When a F substitutional on O neighboring a F substitutional on O in ferroelectric orthorhombic HfO$_{2}$ (charge -1, spin 1/2, on the O site with 3 Hf at a mean 2.10 Å and the O site with 4 Hf at a mean 2.18 Å, about C1 symmetry, nucleus: Hf with 6 O at 2.09 to 2.26 Å, 3.19 Å from the atom with the most spin) is calculated with r2SCAN on HSE06 geometries (remark: hardly checked against measurements for such a metal; this charge is never the stable one; the electron may be partly the host's own; the orbital term is left out, and may be large; the isotropic part lacks core polarization), the ¹⁷⁷Hf isotropic hyperfine parameter a$_{iso}$ is -35.0 MHz and the dipolar ¹⁷⁷Hf hyperfine coupling constant T (A∥ = a$_{iso}$ + 2T) is 5.78 MHz.
When an O atom (bonded to 1 In and 2 Ga at 1.85 to 2.12 Å) in amorphous In-Ga oxide (In:Ga = 1:5) (defect-free, quenched sample 7) is calculated with LAK on r2SCAN geometries (remark: such values missed their lab check; a learned potential made the glass), the ¹⁷O NMR quadrupolar coupling parameter C_Q is 5.34 MHz.